At the DFT-PBEsol level, a (100) superlattice of rutile TiO2 and GeO2 (2 and 1 cation planes in turn, stress-free, space group Pnnm, the ideal rutile cell's axes) (remark: the same calculation in PBEsol on the r2SCAN+rVV10 structure missed its lab check) shows an a-axis high-frequency permittivity ε_∞ of 5.91, a clamped-ion permittivity along the b axis of 5.92 and an ε_∞ (E ∥ c) of 7.50.
At the HSE06 on r2SCAN+rVV10 geometries level, wurtzite GaN doped with 16.7% Nd on the cation sites (stress-free, one quasi-random Ga40Nd8N48 cell) (remark: this method missed its lab check; 4f levels left out) shows a calculated VBM–CBM gap (counting any defect levels) of 2.83 eV.
At the ωB97M-V/C-PCM//B3LYP-D4 level, the aqueous cleavage of the Si-N bond of Si(NH2)2(OH)-NHSiH3 (a cluster model of silicon nitride) by water (helped by acetic acid) (3 further explicit waters, etchant at 1 mol/L, associative path) (remark: this method missed its lab check) shows a G(reactant complex) − G(separated reactants) at 25 °C of 22.4 kJ/mol, a Gibbs free energy change at 25 °C from the separated reactants to transition state 1 (Si-O bond-forming step) of 31.2 kJ/mol, a ΔG(INT1, adduct) at 25 °C relative to separated reactants of 29.5 kJ/mol, a relative free energy at 25 °C of the adduct formed as the second intermediate, with the sum of the isolated reactants set to zero of 8.2 kJ/mol, a ΔG(TS3, 2 H transfers) vs. separated reactants at 25 °C of 18.0 kJ/mol and a Gibbs free energy of the third intermediate (adduct) relative to the separated reactants at 25 °C of -26.5 kJ/mol.
At the r2SCAN-D4//ωB97X-D3(BJ) level, gaseous Ga(OiPr)2 (name: diisopropoxogallium) (remark: not checked against measurements) shows a first vertical ionization energy of 7.60 eV, an adiabatic ionisation potential (AIP) of 6.84 eV, an electron affinity (vertical) of 1.31 eV, an adiabatic electron affinity E_ea of 2.17 eV and an anion vertical detachment energy of 2.65 eV.
According to DFT-HSE06, Ba on Y's site in cubic Y2O3 (space group Ia-3) (on the 8a site with 6 O neighbours at a mean 2.28 Å) (remark: the host's gap may be too narrow; not checked against measurements) has a (0/+1) charge transition level above the VBM of 0.51 eV, a donor ionization energy (0/+1) of 5.14 eV, an acceptor ionization energy (-1/0) of 0.76 eV and a (-1/0) charge transition level below the CBM of 4.89 eV.
According to ωB97X-D3(BJ), gaseous TiClBr⁻ (quartet, anion of: bromochlorotitanium) (remark: a ground state's spin is unsure; the ion may have a lower form) has an internuclear separation R(Ti–Cl) of 2.377 angstrom, an internuclear separation R(Ti–Br) of 2.536 angstrom and a Br-Ti-Cl bond angle of 178 °.
At the transition-state theory on r2SCAN+rVV10 level, the reaction Mo(NMe2)4 → C8H23MoN4* + H* (by C-H scission; Mo(NMe2)4 = tetrakis(dimethylamido)molybdenum) on bare Cu(111) (0.88 nm² cell, gas at 10 Pa) (remark: this method missed its lab check on sticking probabilities; crowded by its periodic images; with estimated vibrations) shows an Arrhenius activation energy at 250 °C, relative to the adsorbed state of 0.63 eV, a log10 of the frequency factor for reaction of the adsorbed molecule in s⁻¹ at 250 °C of 13.8, a base-10 logarithm of the unimolecular rate constant from the adsorbed state in s⁻¹ at 250 °C of 7.7, a log10 of the rate constant of the reverse reaction in s⁻¹ at 250 °C of 8.4 and a log10 of the reactive uptake coefficient at 250 °C of 0.0.
At the r2SCAN+rVV10 level, the etch step (*N)2SiF2 + MeOH(g) → (*N)SiF2(OCH3) + *NH (MeOH breaking the Si-N back bond; once the site has reacted with 1 HF; the site also has a dative bond to *NH2) on β-Si3N4(0001) with 6.0 NH2 and 6.0 NH per nm² (1.50 nm² cell) (remark: other bonds change too; charges from the smooth valence density) shows a net charge of the gas-derived atoms from Bader analysis of the adsorbed product state of -0.34 e.
According to DD-PBE0 on HSE06 geometries, the oxygen vacancy adjacent to the titanium vacancy in rutile (TiO2) (charge -1, spin 1/2, about C1 symmetry) (remark: this charge is never the stable one) has a net spin magnetization summed over all O sites of 1.07 electrons and a net spin magnetization summed over all Ti sites of -0.07 electrons.
According to r2SCAN+rVV10, the reaction NMe2* + H* → HNMe2 (ligand's removal by adsorbed hydrogen; following HNMe2 → NMe2* + H*) on unpassivated Ir(111) surface (1.02 nm² cell) (remark: not checked against measurements) has an activation energy barrier (E_a) of 0.75 eV, a backward barrier from the adsorbed products of 1.20 eV and a ΔE‡_overall, largest rise from any state to a subsequent one, desorption step included of 1.71 eV.
At the B3LYP-D4/C-PCM level, the Si–N bond-breaking reaction between HF2⁻ and a cluster mimicking silicon nitride (Si(OH)F2-NHSiH3) under aqueous conditions (3 further explicit waters, etchant at 1 mol/L, associative path) (remark: this method missed its lab check; ωB97M-V's Si-N barriers are far below those from measured etch rates) shows an increase in Gibbs energy at 25 °C across the pair of points setting the barrier in ωB97M-V of 27.0 kJ/mol.
According to detailed balance with unit sticking on r2SCAN+rVV10//rev-vdW-DF2, surface-bound F atom on Al-terminated Al3Ta(110) (remark: the same calculation in rev-vdW-DF2 missed its lab check on binding energies) has a common logarithm of the desorption rate coefficient k_des in s⁻¹ at 200 °C of -42.7, a common logarithm of the desorption rate coefficient k_des in s⁻¹ at 300 °C of -32.7 and a common logarithm of the desorption rate coefficient k_des in s⁻¹ at 400 °C of -25.7.
According to DFT-PBEsol, 6.25 cat.% Al + 6.25 cat.% Sc co-doped tetragonal Hf0.5Zr0.5O2 (P42/nmc) with compensating O vacancies on 3.12% of O sites (stress-free, one quasi-random Hf14Zr14Al2Sc2O62 cell) (remark: not checked against measurements; the tetragonal cell is distorted, and is tetragonal only on average; the cell is held, and may deform if free) has an ε_∞ (mean) of 5.15.
At the HSE06 on r2SCAN geometries level, the intrinsic stacking fault (ISF) on (111) in BP (space group No. 216) shows a fault energy per unit area of 75.7 mJ/m².
At the DFT-r2SCAN level, an aluminum substitutional on silicon in alpha-quartz SiO2 (charge -1, atom: O with 1 Si at 1.58 Å and 1 Al at 1.73 Å, 1.7 Å from the defect) shows a ground-state q_Bader(O) of -1.61 e and a shift in the QTAIM atomic charge of O from its value in the defect-free crystal of 0.01 e.
At the DFT-r2SCAN level, an O vacancy near the interface of amorphous Al2O3 on amorphous InGa3Zn2O8 (5.2 Å into the amorphous Al2O3 from interface 1, total charge +2, reaction: H in the O vacancy + H on a nearby anion → the vacancy + H2) (remark: one path at one site in one model; the H2 is bound to the site; the reactants have a lower arrangement; the products have a lower arrangement; not checked against measurements) shows an energy of the final state relative to the initial state of 0.97 eV.